{"formula": "CaNiAsN", "sg": "P4/nmm, tetragonal", "case": "Ti-on-Ca substitution (Ti_Ca), site fraction 1/8", "xc": "r2SCAN meta-GGA", "ΔE_sub [eV]": 0.68}